[r2SCAN] Hf1 Mg1 Rh4 Sc2 (space group R3̄m, #166): formation energy from the elements = -1.0 eV per atom
[r2SCAN] ScWSi (space group Pnma): formation energy from the elements = -0.6 eV per atom
[r2SCAN+U] F1 Nb2 O7 W1 (space group Cmmm, #65): formation energy from the elements = -2.8 eV per atom
[r2SCAN] Ce1 Cu2 Li1 P2 (space group P3̄m1, #164): formation energy from the elements = -0.9 eV per atom
[r2SCAN+rVV10] C₂₁H₁₇AsO (space group P2₁, #4): formation energy from the elements = 0.0 eV per atom
[r2SCAN] Ti3MoGa (space group Cmcm): formation energy from the elements = -0.3 eV per atom
[r2SCAN+U+rVV10] Br2 Cl1 Mo1 (space group Pmmn, #59): formation energy from the elements = -1.0 eV per atom
[r2SCAN+rVV10] Ag2 As1 Br6 K1 (space group R3, #146): formation energy from the elements = -0.7 eV per atom
[r2SCAN] Mn2 Ni1 P2 V1 (space group Pmc2₁, #26): formation energy from the elements = -0.7 eV per atom
[r2SCAN] Ag1 Ru1 Zn1 (space group P4/nmm, #129): formation energy from the elements = -0.1 eV per atom
[r2SCAN] Ag2CoSn3Se8 (space group R-3m): formation energy from the elements = -0.4 eV per atom
[r2SCAN] Ag7 Ga2 Mg3 (space group I4/mmm, #139): formation energy from the elements = -0.1 eV per atom
[r2SCAN] Sr2NiRuZn6 (space group R-3m): formation energy from the elements = -0.2 eV per atom
[r2SCAN] Ba2Pt2InSn3 (space group Cm): formation energy from the elements = -0.8 eV per atom
[r2SCAN+rVV10] I6 Na2 Rb1 Y1 (space group C2, #5): formation energy from the elements = -1.5 eV per atom
[r2SCAN] Ca3 Ni2 Pt7 (space group R3̄m, #166): formation energy from the elements = -0.8 eV per atom
[r2SCAN] Ag3 O8 P2 (space group P2₁/c, #14): formation energy from the elements = -1.4 eV per atom
[r2SCAN+rVV10] Ag2 Ce1 Cs2 S4 (space group C2/m, #12): formation energy from the elements = -1.3 eV per atom
[r2SCAN] Mg1 Pt1 Sc2 (space group P4/mmm, #123): formation energy from the elements = -0.7 eV per atom
[r2SCAN+rVV10] Rb3Ta2AsS11 (space group Cc): formation energy from the elements = -1.0 eV per atom
[r2SCAN+U+rVV10] Au1 Cl6 Fe2 (space group C2, #5): formation energy from the elements = -0.8 eV per atom
[r2SCAN] Au3 Pt1 Sn6 (space group P2₁/c, #14): formation energy from the elements = -0.2 eV per atom
[r2SCAN+rVV10] Cs2 P2 S7 Y1 (space group C2, #5): formation energy from the elements = -1.3 eV per atom
[r2SCAN] Ba1 La2 Zn6 (space group P6/mmm, #191): formation energy from the elements = -0.3 eV per atom